Simulation summary

triclinic C8H8N2Na2O14U (space group P-1) was studied in r2SCAN+U shifted to the HSE06 gap, where its onset of direct absorption at 1 per μm equals 3.72 eV, its calculated onset above band gap equals 0.08 eV, its onset of direct absorption at 10 per μm equals 4.19 eV, its direct absorption at 589 nm equals 0.00 per μm and its efficiency of an ideal solar cell 0.5 μm thick by direct absorption equals 0.5 %.
Within r2SCAN meta-GGA, monoclinic Pd2Zn (space group P2/m) is found to have a volume of 14.3 Å³ per atom.
Within r2SCAN+rVV10, C8H8CuN14O4 (space group P21/c) is found to have an electron density of states mass of 20 m_e, an effective density of conduction states at 300 K of 2.2e+21 per cm³, a distance to the next conduction band of its spin of 1.55 eV, a hole density of states mass of 17 m_e, an effective density of valence states at 300 K of 1.7e+21 per cm³ and a distance to the next valence band of its spin of 0.18 eV.
Within r2SCAN meta-GGA, trigonal BaMgZn2In2 (space group P-3m1) is found to have a unscreened plasma energy of free electrons of 4.51 eV, a least unscreened plasma energy over polarisations of 3.87 eV, a lowest plasmon of 10.47 eV, a plasmonic quality −ε1/ε2 at 633 nm of 0.23, a sunlight absorbed by an opaque piece of 39 % and a daylight through a 10 nm film of 18 %.
monoclinic Pb3(PO4)2 (space group C2/c) was studied in r2SCAN meta-GGA, where its shear modulus equals 22.5 GPa, its Young's modulus equals 57.4 GPa, its Poisson ratio equals 0.27, its density equals 6.80 g/cm³, its hydrostatic bulk modulus equals 38.7 GPa and its universal anisotropy index equals 2.1. Experiment gives it a density of 7.45 g/cm³. Experiment gives Pb3(PO4)2 (trigonal high-pressure phase, R-3m) a bulk modulus of 43.93 GPa (298 K, fit to data at 1.8-6 GPa, extrapolated to zero pressure, compression).
Within r2SCAN+rVV10 shifted to the HSE06 gap, rhombohedral TlBaTeBr (space group R-3m) is found to have a calculated onset above band gap of 0.11 eV, an onset of direct absorption at 10 per μm of 2.93 eV, a direct absorption at 589 nm of 0.00 per μm and an efficiency of an ideal solar cell 0.5 μm thick by direct absorption of 12.7 %.
Within r2SCAN+rVV10, tetragonal Ba4HfAs4 (space group P42/nmc) is found to have a mean Bader charge (Ba) of 1.33 e, a mean Bader charge (Hf) of 1.59 e and a mean Bader charge (As) of -1.73 e.
monoclinic C6H6S6 (space group P21/c) was studied in r2SCAN+rVV10, where its bulk modulus equals 14 GPa.
Within r2SCAN meta-GGA, Ce2TaMoN6 (space group P21/c) is found to have a field gradient Vzz (Ta) of -6.94 ×10²¹ V/m², a field gradient's asymmetry (Ta) of 0.74, a quadrupole coupling size (Ta) of 532 MHz, a highest NQR line (Ta) of 107 MHz, a field gradient Vzz (Mo) of -4.42 ×10²¹ V/m² and a field gradient's asymmetry (Mo) of 0.27.
Within r2SCAN+rVV10, monoclinic IrVTe4 (space group Cm) (remark: metallic, and in good metals electrons carry most of the heat) is found to have a bulk over shear modulus of 2.00, a longitudinal sound speed of 2.91 km/s, a transverse sound speed of 1.60 km/s, a mean sound speed of 1.78 km/s, a Debye temperature of 181 K and a minimum lattice thermal conductivity of 0.39 W/(m K).
Within r2SCAN+rVV10, rock-salt SrTe is found to have an elastic constant (C11) of 89.0 GPa, an elastic constant (C12) of 10.6 GPa and an elastic constant (C44) of 16.3 GPa.
The 119Sn Mössbauer spectrum of orthorhombic La6Pd2Sn (space group Immm) was studied in r2SCAN meta-GGA, where its mean isomer shift against CaSnO3 or SnO2 equals 1.92 mm/s.
triclinic C6H12Cl6N8O2P6 (space group P-1) was studied in r2SCAN+rVV10, where its nearest neighbours (C–H) equals 1.09 Å, its nearest neighbours (C–O) equals 1.47 Å, its nearest neighbours (C–N) equals 1.50 Å, its nearest neighbours (P–N) equals 1.57 Å, its nearest neighbours (P–O) equals 1.57 Å and its nearest neighbours (P–Cl) equals 2.02 Å.
Within r2SCAN+rVV10, C5H8N4O4 (space group Cc) is found to have an energy above hull of 61 meV/atom, a cohesive energy of 4.78 eV/atom and a density of 1.67 g/cm³.
Within r2SCAN meta-GGA, tetragonal CaPbCu2F8 (space group I-4) is found to have a mean electron mass of 23.00 electron masses.
orthorhombic LiBaYTe3 (space group Cmcm) was studied in r2SCAN+rVV10, where its volume equals 32.0 Å³ per atom.